A neutral silicon vacancy (VSi) in tetragonal CaGa2SiN4 in I-42m (relative to the pure elements, supercell of 32 atoms) was studied in GGA-PBEsol, where its formation energy equals 11.7 eV.

Within GGA-PBEsol, monoclinic MgCd2Zn5O8 in Pm is found to have an electron effective mass of 0.10 electron masses.

Within SevenNet-0 (machine-learned potential), a monoclinic Cu5Ge(100) slab in C2/m (15.3 Å slab) is found to have a surface energy of 1.4 J/m².

A sheet of Ge2SeTe was studied in HSE (remark: doubtful), where its ionization energy equals 4.3 eV.

Within r²SCAN, monoclinic In3Al2NP4 in Cm is found to have a calculated gap between filled and empty levels of 0.018 eV.

Within SevenNet-l3i5 (machine-learned potential), monoclinic Au3Ag8 in C2/m is found to have a bulk modulus of 105 GPa.

a tetragonal Pb4CdS5(001) slab in I4/m (5.9 Å slab) was studied in HISS, where its calculated smallest direct gap equals 2.767 eV.

rhombohedral SrAu2Cu in R-3m was studied in r²SCAN+SOC (remark: doubtful: it includes the strain energy of another functional's geometry), where its formation energy equals -0.5 eV per atom.

Within SevenNet-0 (machine-learned potential), orthorhombic V3CrRh20 in Fmm2 is found to have a bulk modulus of 244 GPa.

tetragonal SrScSb in I4/mmm was studied in HSE12s, where its density of states within about 0.4 eV of the Fermi level equals 0.836 states/eV per atom.

Within GGA-PBEsol, AlInN2 in P3m1 (remark: doubtful) is found to have a static dielectric constant of 11.

Within r²SCAN, a neutral tellurium vacancy (VTe) (site 1 of 7) in monoclinic Be2Hg5Te7 in Cm (relative to the pure elements, supercell of 42 atoms) is found to have a formation energy of 1.3 eV.

Within r²SCAN, an orthorhombic potassium monophosphide(100) slab in P2_12_12_1 (12.0 Å slab) is found to have an ionization energy of 2.4 eV.

Within GGA-PBEsol, the (100) surface of CuIrS2 in P2/m (17.7 Å film) is found to have an electron affinity of 3.8 eV.

A neutral platinum-on-sulfur antisite (PtS) (site 2 of 8) in trigonal PtTiNb2S8 in P3m1 (relative to the pure elements, supercell of 36 atoms) was studied in GGA-PBEsol (remark: doubtful: it includes the strain energy of another functional's geometry), where its formation energy equals 2.5 eV.

Within GGA-PBEsol, a manganese dopant on a hafnium site (MnHf) (14-fold site) in orthorhombic Hf3GaC in Cmcm (Mn doping level: 8.33%) is found to have a spin polarisation near the Fermi level of 4.16 %.

triclinic LiNaPb2BrCl5 in P1 was studied in HSE, where its volume equals 28 Å³ per atom.

Within r²SCAN, a tetragonal AgCuTeO(100) slab in P4/nmm (3.8 Å slab) is found to have a mean distance to the nearest neighbour of 2.236 Å, a distance between the film's outermost nuclei of 3.118 Å and a shortest distance between two atoms of 1.889 Å.

Within PBEsol+DMFT, a tetragonal CaCo2Sn2(100) slab in I4/mmm (4.2 Å slab) is found to have a largest lasting moment of a d shell in the paramagnet of 0.866 μB, a largest instantaneous moment of a d shell of 1.560 μB and a mass enhancement of the quasiparticles of 2.510.

a rhombohedral Y4RuCu2Zn(11-20) slab in R-3m (4.9 Å slab) was studied in r²SCAN, where its work function equals 3.0 eV.

Within r²SCAN+rVV10, orthorhombic Cu3AgMo2Te8 in F222 (remark: doubtful: the gap is so narrow that the bands may be inverted) is found to have a hole mass (harmonic mean over directions) of 0.514 m_e.

A lithium dopant on a boron site (LiB) (5-fold site) in orthorhombic magnesium tetraboride in Pnma (1/32 substitution) was studied in PET-OMAD-S (machine-learned potential), where its substitution energy equals 3.2 eV.

an orthorhombic Ag5Sn(100) slab in Cmmm (4.2 Å slab) was studied in LDA (VWN) (remark: doubtful: it includes the strain energy of another functional's geometry), where its surface energy equals 1.1 J/m².

hexagonal Mg2Pd3Sn3 in P6_3/mcm was studied in r²SCAN, where its density of states within about 0.4 eV of the Fermi level equals 0.331 states/eV per atom.